Computed values

CoMnLi14O9 in P3; PBE+U; volume: 9.5 Å³/atom
orthorhombic ZnGeN2 in Pna21, +4.5% shear strain between [001] and [010]; DFT-PBEsol; mean distance to the nearest neighbour: 1.899 Å; shortest distance from N to its first shell of neighbours: 1.848 Å; longest distance from N to its first shell of neighbours: 2.042 Å